{"compound": "trigonal Nb2N (niobium nitride)", "space_group": "P-31m", "system": "Cu_{Nb} center", "method": "optB86b-vdW on r²SCAN geometries", "remark": "not checked against measurements", "defect formation energy of dissolved Cu, chemical potentials fixed by bulk Cu and bulk Nb [eV]": 2.62}
{"compound": "cubic intermetallic Al3Sc", "space_group": "Pm-3m", "system": "Pd_{Sc} center", "method": "PBEsol on r²SCAN geometries", "remark": "not checked against measurements", "defect formation energy of dissolved Pd, chemical potentials fixed by bulk Pd and bulk Sc [eV]": 1.24}
{"compound": "interstitial Ru in amorphous Si3N4", "system": "charge 0, mean over cells' lowest sites", "method": "PBEsol on r²SCAN geometries", "remark": "not checked against measurements; a learned potential made the glass; the guest binds to a flaw of the glass in some cells", "dissolution energy relative to bulk Ru [eV]": 2.54, "solution energy relative to an isolated Ru atom [eV]": -5.23}
{"compound": "interstitial Cd in amorphous SiO2", "system": "charge +1, Fermi level at mid-gap, mean over cells' lowest sites", "method": "r2SCAN", "remark": "not checked against measurements; a learned potential made the glass", "dissolution energy relative to bulk Cd [eV]": 1.71, "solution energy relative to an isolated Cd atom [eV]": 0.63}
{"compound": "interstitial Mo in amorphous Zr2Al2O7", "system": "charge +3, Fermi level at mid-gap, mean over cells' lowest sites", "method": "r2SCAN", "remark": "not checked against measurements; a learned potential made the glass", "dissolution energy relative to bulk Mo [eV]": 0.75, "solution energy relative to an isolated Mo atom [eV]": -4.86}
{"compound": "an extra Cu atom in hydrogenated amorphous silicon, with 10% H", "system": "charge +1, Fermi level at mid-gap, mean over cells' lowest sites", "method": "r2SCAN", "remark": "not checked against measurements; a learned potential made the glass; the glass settled further in some cells", "dissolution energy relative to bulk Cu [eV]": 0.14, "solution energy relative to an isolated Cu atom [eV]": -3.76}
{"compound": "interstitial Sc in amorphous Al2O3", "system": "charge +2, Fermi level at mid-gap, mean over cells' lowest sites", "method": "DD-PBE0 on r²SCAN geometries", "remark": "not checked against measurements; a learned potential made the glass; an electronic state is unsure; charge or spin leaves the guest in some cells", "solution energy relative to an isolated Sc atom [eV]": -6.61}
{"compound": "cubic TiN (titanium nitride)", "space_group": "Fm-3m", "system": "Cu_{N} center", "method": "RPBE on r²SCAN geometries", "remark": "not checked against measurements", "heat of solution of copper (references: bulk Cu, N2) [eV]": 5.50}
{"compound": "an extra Ru atom in amorphous ZrO2", "system": "charge +3, Fermi level at mid-gap, mean over cells' lowest sites", "method": "DD-PBE0 on r²SCAN geometries", "remark": "not checked against measurements; a learned potential made the glass", "solution energy relative to an isolated Ru atom [eV]": -4.47}
{"compound": "single Zn interstitial in amorphous SiO2 containing one OH group for every six Si atoms", "system": "charge 0, mean over cells' lowest sites", "method": "HSE06 on r²SCAN geometries", "remark": "not checked against measurements; the glass is a bond-switching model", "solution energy relative to an isolated Zn atom [eV]": -0.49}
{"compound": "B- and P-doped silica glass with B:P:Si = 3:2:14 (simulated as Si28B6P4O75)", "system": "one H2 molecule, at one cell's lowest site, centred 2.98 Å from the nearest atom of the undisturbed glass, closest contact H to O 2.73 Å", "method": "rev-vdW-DF2 on r²SCAN+rVV10 geometries", "remark": "not checked against measurements; the glass is a bond-switching model", "insertion energy (from the gas phase, negative when bound) [eV]": -0.14}
{"compound": "hexagonal Ta5N6 (tantalum nitride)", "space_group": "P6_3/mcm", "system": "Cu_{N} center", "method": "r2SCAN", "remark": "not checked against measurements; the ideal crystal is unstable in this method", "heat of solution of copper (references: bulk Cu, N2) [eV]": 3.62}
{"compound": "extra copper atom in a bond-switched, ordinary-density glassy SiO2 model", "system": "charge 0, mean over cells' lowest sites", "method": "DD-PBE0 on r²SCAN geometries", "remark": "not checked against measurements; the glass is a bond-switching model", "solution energy relative to an isolated Cu atom [eV]": 0.23}
{"compound": "hexagonal TaN (tantalum nitride)", "space_group": "P-6m2", "system": "Co_{Ta} center, rich limits set by the pure elements or spontaneous vacancies, ignoring other compounds", "method": "r2SCAN", "remark": "not checked against measurements", "Co impurity formation energy in the Ta-rich limit, referenced to bulk Co [eV]": 3.50, "Co impurity formation energy in the N-rich limit, referenced to bulk Co [eV]": 0.85}
{"compound": "TiSi2", "space_group": "Fddd", "system": "Fe on Ti's site, rich limits set by the pure elements or spontaneous vacancies, ignoring other compounds", "method": "PBEsol on r²SCAN geometries", "remark": "not checked against measurements", "Fe impurity formation energy in the Ti-rich limit, referenced to bulk Fe [eV]": 1.37, "Fe impurity formation energy in the Si-rich limit, referenced to bulk Fe [eV]": -0.64}
{"compound": "Ta2N", "space_group": "P-31m", "system": "Mn on Ta's site", "method": "optB86b-vdW on r²SCAN geometries", "remark": "not checked against measurements", "defect formation energy of dissolved Mn, chemical potentials fixed by bulk Mn and bulk Ta [eV]": 1.61}
{"compound": "interstitial Sc in amorphous SiO2", "system": "charge +2, Fermi level at mid-gap, mean over cells' lowest sites", "method": "PBEsol on r²SCAN geometries", "remark": "not checked against measurements; a learned potential made the glass", "dissolution energy relative to bulk Sc [eV]": 0.47, "solution energy relative to an isolated Sc atom [eV]": -4.06}
{"compound": "cubic CoSi2 (cobalt silicide)", "space_group": "Fm-3m", "system": "Au_{Co} center", "method": "r2SCAN", "remark": "not checked against measurements", "defect formation energy of dissolved Au, chemical potentials fixed by bulk Au and bulk Co [eV]": 1.80}
{"compound": "interstitial Zn in amorphous InGaZnO4", "system": "charge +2, Fermi level at mid-gap, mean over cells' lowest sites", "method": "DD-PBE0 on r²SCAN geometries", "remark": "not checked against measurements; a learned potential made the glass", "solution energy relative to an isolated Zn atom [eV]": -4.30}
{"compound": "excess Ga atom dissolved in OSG (SiCOH) with 1 methyl : 3 Si", "system": "charge +1, Fermi level at mid-gap, mean over cells' lowest sites", "method": "DD-PBE0 on r²SCAN geometries", "remark": "not checked against measurements; the glass is a bond-switching model", "solution energy relative to an isolated Ga atom [eV]": -1.83}
{"compound": "hydrogenated amorphous silicon carbonitride (a-SiCN:H, 39 at.% H, Si36N22C28H54 cell)", "system": "one HCl molecule, at one cell's lowest site, centred 2.27 Å from the nearest atom of the undisturbed glass, closest contact H to C 2.06 Å", "method": "rev-vdW-DF2 on r²SCAN+rVV10 geometries", "remark": "not checked against measurements; the glass is a bond-switching model; for the intact gas, which may also react with the glass", "insertion energy (from the gas phase, negative when bound) [eV]": -0.35}
{"compound": "tetragonal Mo2N (molybdenum nitride)", "space_group": "I4_1/amd", "system": "Ru_{N} center", "method": "r2SCAN", "remark": "not checked against measurements; the host's order may not be its lowest; the perfect host can distort, which makes this less sure", "heat of solution of ruthenium (references: bulk Ru, N2) [eV]": 6.13}
{"compound": "an extra La atom in amorphous SiO2", "system": "charge +2, Fermi level at mid-gap, mean over cells' lowest sites", "method": "DD-PBE0 on r²SCAN geometries", "remark": "not checked against measurements; a learned potential made the glass; charge or spin leaves the guest in some cells", "solution energy relative to an isolated La atom [eV]": -5.56}
{"compound": "interstitial K in amorphous CaMgSi2O6", "system": "charge +1, Fermi level at mid-gap, mean over cells' lowest sites", "method": "PBEsol on r²SCAN geometries", "remark": "not checked against measurements; a learned potential made the glass", "dissolution energy relative to bulk K [eV]": -1.67, "solution energy relative to an isolated K atom [eV]": -2.59}
{"compound": "non-crystalline Si4O5N2", "system": "one H2O molecule, at one cell's lowest site, centred 2.66 Å from the nearest atom of the undisturbed glass, closest contact H to O 2.11 Å", "method": "r²SCAN+rVV10", "remark": "not checked against measurements; a learned potential made the glass; for the intact gas, which may also react with the glass", "insertion energy (from the gas phase, negative when bound) [eV]": -0.70, "zero-point correction to the dissolution energy [eV]": 0.10}
{"compound": "tetragonal MoSi2 (molybdenum silicide)", "space_group": "I4/mmm", "system": "Au_{Si} center, rich limits set by the pure elements or spontaneous vacancies, ignoring other compounds", "method": "r2SCAN", "remark": "not checked against measurements; may not be converged with the cell's size", "Au impurity formation energy in the Mo-rich limit, referenced to bulk Au [eV]": 2.17, "Au impurity formation energy in the Si-rich limit, referenced to bulk Au [eV]": 2.88}
{"compound": "interstitial Ge in organosilicate glass (SiCOH) with a CH3/Si ratio of 2/3", "system": "charge 0, mean over cells' lowest sites", "method": "HSE06 on r²SCAN geometries", "remark": "not checked against measurements; the glass is a bond-switching model", "solution energy relative to an isolated Ge atom [eV]": -1.74}
{"compound": "interstitial Re in amorphous Ru50Ta50", "system": "relaxed from the largest voids, mean over sites", "method": "RPBE on r²SCAN geometries", "remark": "not checked against measurements; a learned potential made the glass", "dissolution energy relative to bulk Re [eV]": 0.39, "formation energy of the saddle-point configuration of the lowest-barrier hop, with μ_Re = E(bulk Re) [eV]": 1.76}
{"compound": "hexagonal HfB2 (hafnium boride)", "space_group": "P6/mmm", "system": "Ru_{Hf} center", "method": "PBEsol on r²SCAN geometries", "remark": "not checked against measurements; may not be converged with the cell's size", "defect formation energy of dissolved Ru, chemical potentials fixed by bulk Ru and bulk Hf [eV]": 4.56}
{"compound": "organosilicate glass (SiCOH) with two methyl groups to three Si (modelled as Si27C18O45H54)", "system": "one Kr atom, at one cell's lowest site, centred 2.87 Å from the nearest atom of the undisturbed glass, closest contact Kr to H 2.97 Å", "method": "PBE0-D3(BJ) on r²SCAN+rVV10 geometries", "remark": "not checked against measurements; the glass is a bond-switching model", "insertion energy (from the gas phase, negative when bound) [eV]": -0.24}
{"compound": "Ti2N", "space_group": "P42/mnm", "system": "O trapped at a vacancy of N, O next to 6 Ti, including the vacancy's formation, O taken from O2 gas, removed N referred to the pure element", "method": "PBEsol on rescaled r²SCAN geometries", "remark": "not checked against measurements", "E_sol (no ZPE) [eV]": -1.39, "solution energy including r2SCAN zero-point energy [eV]": -1.35}
{"compound": "cubic TiC (titanium carbide)", "space_group": "Fm-3m", "system": "Si_{i} center", "method": "r2SCAN", "remark": "not checked against measurements", "dissolution energy of Si, referenced to bulk Si [eV]": 5.20}